DFT results

When a neutral Sc interstitial in ScPd5S (P4/mmm) (28-atom cell, from the pure elements) is calculated with HSE (remark: doubtful: it includes the strain energy of another functional's geometry), the formation energy is -0.73 eV.
We ran PBEsol+DMFT on Cr4 La1 Se8 (R-3m) and found that its largest lasting moment of a d shell in the paramagnet is 3.097 μB and its largest instantaneous moment of a d shell is 3.340 μB.
We ran rVV10 on an isolated sheet of Ca1 O4 Sb2 (C2/m) (2-layer) and found that its mean electron effective mass is 0.64 m_e.
We ran HSE on the Si_Al defect in Al1 Nb6 Pt1 (Pm-3) (on 1 of 4 sublattice sites) and found that its density of states within about 0.4 eV of the Fermi level is 0.887 states/eV per atom.
We ran mBEEF on the Pb_In defect (site 5 of 7) in In7 P6 Sb1 (Cm) (on 1 of 21 sublattice sites) (remark: doubtful: it includes the strain energy of another functional's geometry) and found that its substitution energy is 1.26 eV.
We ran LDA (VWN) on the V_Pt (q = 0) defect in Fe1 Pt1 Rh2 (P4/mmm) (32 atoms per supercell) and found that its density of states within about 0.4 eV of the Fermi level is 1.168 states/eV per atom, its spin polarisation near the Fermi level is 5.96 %, its net spin moment of the cell is 30.91 μB and its largest spin moment on one atom is 3.077 μB.
We ran HSE on the In_Pb defect in Cd1 Pb1 Rb2 (Cmcm) (on 1 of 8 sublattice sites) and found that its net spin moment of the cell is 1 μB.
When the La_V defect in zircon-type scandium vanadate (I4_1/amd) (La doping level: 25%) is calculated with r2SCAN+D3(BJ), the net spin moment of the cell is 2 μB and the largest spin moment on one atom is 0.846 μB.
We ran r²SCAN on the Sb_i (q = 0) defect in As2 In1 Pd7 Sb2 (C2/m) (48-atom supercell, referenced to the pure elements) and found that its formation energy is 0.80 eV.
We ran GGA-PBEsol on a (110) slab of Fe4 Mn1 Ni5 (P4/m) (3.9 Å thick) and found that its mean distance to the nearest neighbour is 2.367 Å, its distance between the film's outermost nuclei is 3.064 Å and its shortest distance between two atoms is 2.328 Å.
When a (11-20) slab of lithium azide (R-3m) (4.9 Å thick) is calculated with GGA-PBEsol, the electron affinity is 2.28 eV.
When a (100) slab of Mg2 Te5 Zn3 (I-4m2) (6.6 Å thick) is calculated with HSE12, the calculated band gap is 2.67 eV.
We ran r²SCAN on a (100) slab of Br5 Cs2 Ni1 (I4mm) (15.0 Å thick) and found that its electron affinity is 5.71 eV.
When the Cr_P defect in Cu1 N2 P1 (I-42d) (on 1 of 8 sublattice sites) is calculated with HSE, the calculated widest gap near the Fermi level is 1.283 eV, the calculated gap between filled and empty levels is 0.669 eV and the net spin moment of the cell is 1 μB.
When the H_i (q = 0) defect in N1 Ti3 Zn1 (P6_3/mmc) (30-atom supercell, referenced to the pure elements) is calculated with optPBE-vdW (remark: doubtful: it includes the strain energy of another functional's geometry), the formation energy is -0.14 eV.
We ran MACE-MPA-0 (machine-learned potential) on Nb12Al13Co (P2/m) (far pair) (remark: doubtful: the cell, or its vacuum, may be too small for this result) and found that its interaction energy of the pair (negative for attraction) is 0.025 eV.
When the As_Sn defect in Ga1 Mg6 Sn1 (P4/mmm) (on 1 of 8 sublattice sites) is calculated with r²SCAN, the substitution energy is -0.32 eV.
We ran r²SCAN on the Mg_Zr defect in AlB2-type zirconium diboride (P6/mmm) (on 1 of 8 sublattice sites) and found that its density of states within about 0.4 eV of the Fermi level is 0.131 states/eV per atom.
We ran mBEEF on Cu1 Ir2 Mg3 (Cmmm) and found that its density of states within about 0.2 eV of the Fermi level is 0.232 states/eV per atom.
When Sn substituting for Sb (site 1 of 4) in Ga5Al3As4Sb4 (Cm) (1 in 8) is calculated with PBEsol+D3(BJ) (remark: doubtful), the net spin moment of the cell is 0.060 μB and the largest spin moment on one atom is 0.006 μB.
When the V_Al (q = 0) defect in Al1 Co5 Nb1 Ti1 (P4/mmm) (32 atoms per supercell) is calculated with PBEsol+DMFT, the largest lasting moment of a d shell in the paramagnet is 0.555 μB and the largest instantaneous moment of a d shell is 1.738 μB.
When Al4 Ba1 O7 (Pmn2_1) is calculated with r²SCAN, the formation energy is -3.35 eV/atom.
We ran r²SCAN on PtAuAg2 (Pmm2) and found that its lattice constant a is 2.835 Å, its lattice constant b is 4.084 Å and its lattice constant c is 5.769 Å.
We ran r2SCAN+D4 on La2 Sr1 (P-3m1) and found that its density of states within about 0.2 eV of the Fermi level is 1.366 states/eV per atom and its mean Fermi velocity is 2.390 10⁵ m/s.